DFT results

compound	space group	functional	r²SCAN intrinsic SHC for a spin current polarized along its flow direction [ħ/e S/cm]	intrinsic spin Hall conductivity calculated with r²SCAN [ħ/e S/cm]
Rh2Sr2Zn	Immm	r2SCAN, intrinsic part, bands filled at 300 K	183	272
NiPtSi2	P21/m	r2SCAN, intrinsic part, bands filled at 300 K	96	118
SnTe3	P4/mmm	r2SCAN, intrinsic part, bands filled at 300 K	4	-69
Pd3Sr2Tl5	Cmc21	r2SCAN, intrinsic part, bands filled at 300 K	303	202